Computed values

According to r2SCAN+U, h-YMO [P6₃cm] has a Curie–Weiss θ of -89 K. In experiments on it, the Curie-Weiss temperature is -475 K (hexagonal). At the DFT-r2SCAN level, MnZnSe₂ [R3m] shows a Curie–Weiss θ of -485 K.